We ran r2SCAN+rVV10 on one Au atom on free-standing graphene with a four-atom vacancy (one C plus its three nearest neighbours removed) whose 6 rim atoms each carry one H (at the site with the largest binding energy) and found that its normal distance to the central plane of the 2D layer is 2.32 Å, its atoms-in-molecules (AIM) charge on Au is -0.07 e, its m$_{Hirshfeld}$(Au) is 0.10 μB, its total spin magnetic moment is 1 μB and its d$_{min}$(Au–C) is 2.09 Å.
When graphene (free-standing) with a divacancy whose 4 rim atoms are O instead of C, plus one Cl atom (at its landing spot on the sheet) is calculated with r2SCAN+rVV10, the d$_⊥$ from the sheet midplane is 2.31 Å, the partial charge on Cl (Bader) is -0.43 e, the magnetic moment in the PAW sphere of Cl is 0.00 μB, the shortest distance between the guest Cl and the C atoms of the sheet is 2.10 Å, the displacement of the most displaced sheet atom is 0.30 Å and the net magnetic moment is 0.00 μB.
We ran r2SCAN+rVV10 on Li adatom on freestanding pristine 1H-MoS$_2$ monolayer, biaxially stretched by 6% (where the adatom comes to rest) (remark: this method missed its lab check) and found that its normal distance to the central plane of the 2D layer is 2.94 Å.
When one Zr atom on free-standing monolayer 1H-MoTe2 with two Te vacancies, one in each face and as close as they can be (where it lands) is calculated with r2SCAN+rVV10 (remark: this method missed its lab check), the normal distance to the central plane of the 2D layer is 1.97 Å.
When one yttrium atom on free-standing monolayer 1H-MoTe$_2$ with one molybdenum vacancy (transition state for permeation through the layer) is calculated with r2SCAN+rVV10, the normal distance to the central plane of the 2D layer is 2.38 Å, the atoms-in-molecules (AIM) charge on Y is 1.71 e, the m$_{Hirshfeld}$(Y) is 0.00 μB, the total spin magnetic moment is 1 μB, the d$_{min}$(Y–Te) is 2.76 Å and the energy required to deform the sheet is 1.86 eV.
When Ta adatom on freestanding pristine 1H-WSe$_2$ monolayer, biaxially stretched by 2% (transition state for permeation through the layer) is calculated with r2SCAN+rVV10 (remark: the top is a crossing of two electronic states), the normal distance to the central plane of the 2D layer is 2.92 Å, the atoms-in-molecules (AIM) charge on Ta is 0.89 e, the d$_{min}$(Ta–Se) is 2.44 Å, the d$_{min}$(Ta–W) is 2.93 Å and the energy required to deform the sheet is 0.90 eV.
We ran r2SCAN+rVV10 on single Li atom on suspended monolayer h-BN with a B monovacancy, 4% biaxial tension applied (where the adatom comes to rest) (remark: this method missed its lab check) and found that its normal distance to the central plane of the 2D layer is 1.12 Å.
We ran r2SCAN+rVV10 on one Sr atom on defect-free freestanding single-layer 1T-SnS$_2$ (at the site with the largest binding energy) (remark: at its deepest site an atom of Sn is displaced; a lower state that displaces an atom of the sheet isn't counted) and found that its normal distance to the central plane of the 2D layer is 2.87 Å.
We ran r2SCAN+rVV10 on one S atom on free-standing monolayer h-BN with a four-atom hole (one N and its three neighbours) (where it lands) (remark: bonds of the sheet break open) and found that its d$_⊥$ from the sheet midplane is 0.11 Å, its partial charge on S (Bader) is 1.38 e, its magnetic moment in the PAW sphere of S is 0.32 μB, its shortest distance between the guest S and the N atoms of the sheet is 1.62 Å, its displacement of the most displaced sheet atom is 0.52 Å and its net magnetic moment is 0.00 μB.
We ran r2SCAN+rVV10 on one V atom on free-standing monolayer 1H-WS2 with two neighbouring empty S columns (at the transition state for passing through) and found that its normal distance to the central plane of the 2D layer is 0.00 Å, its atoms-in-molecules (AIM) charge on V is 0.87 e, its m$_{Hirshfeld}$(V) is 0.15 μB, its total spin magnetic moment is 1 μB, its d$_{min}$(V–W) is 2.25 Å and its d$_{min}$(V–S) is 2.51 Å.
We ran r2SCAN+rVV10 on one N atom on free-standing graphene with a trivacancy (at its landing spot on the sheet) (remark: bonds of the sheet break open) and found that its d$_⊥$ from the sheet midplane is 0.00 Å, its partial charge on N (Bader) is -1.28 e, its magnetic moment in the PAW sphere of N is 0.12 μB, its shortest distance between the guest N and the C atoms of the sheet is 1.33 Å, its displacement of the most displaced sheet atom is 0.28 Å and its net magnetic moment is 1 μB.
When one Si atom on free-standing graphene with a single C vacancy whose 3 rim atoms are replaced by N (at its landing spot on the sheet) is calculated with r2SCAN+rVV10, the d$_⊥$ from the sheet midplane is 1.15 Å, the partial charge on Si (Bader) is 1.67 e, the magnetic moment in the PAW sphere of Si is 0.00 μB, the shortest distance between the guest Si and the N atoms of the sheet is 1.83 Å, the displacement of the most displaced sheet atom is 0.47 Å and the net magnetic moment is 0.00 μB.
We ran r2SCAN+rVV10 on one strontium atom on free-standing monolayer 1H-MoTe$_2$ with one molybdenum vacancy (where the adatom comes to rest) (remark: this method missed its lab check) and found that its normal distance to the central plane of the 2D layer is 3.84 Å.
When one H atom on a suspended h-BN monolayer with a V_B whose 3 rim atoms are O-substituted (at the penetration transition state) is calculated with r2SCAN+rVV10, the d$_⊥$ from the sheet midplane is 1.15 Å, the partial charge on H (Bader) is 0.40 e, the magnetic moment in the PAW sphere of H is 0.07 μB, the shortest distance between the guest H and the O atoms of the sheet is 1.06 Å, the displacement of the most displaced sheet atom is 0.39 Å and the host-sheet strain energy E$_{strain}$ is 0.69 eV.